With DFT-PBE, we obtain for SnWO5 (space group Pm) (+1.8% shear strain between [100] and [010]) a shear stress of 0.954 GPa.